First-principles data

Task: estimate the LAK on r²SCAN geometries result for an O atom (bonded to 1 In and 2 Ga; 3.38 Å from the defect) at interstitial H (charge -1; as a hydroxyl; nearest metals Ga at 2.3 Å, Ga at 2.8 Å, In at 3.3 Å, In at 3.3 Å and In at 3.6 Å) in InGaZnO4 quenched into the amorphous state at 270 K ps⁻¹ (remark: such values missed their lab check; a learned potential made the glass; metals trap two of the electrons, and in HSE06 such forms are almost never as stable as charge +1).
Answer: NQCC C_Q for ¹⁷O 5.53 MHz